amorphous InGaZnO<sub>4</sub> with a low mass density of 5.53 g cm⁻³, O atom (bonded to 1 In and 3 Zn at 2.00 to 2.14 Å), non-defective cell, melt-quench realization 1
functional: r2SCAN with semicore states
remark: such values missed their lab check; a learned potential made the glass
C_Q (e²qQ/h) of ¹⁷O: 3.11 MHz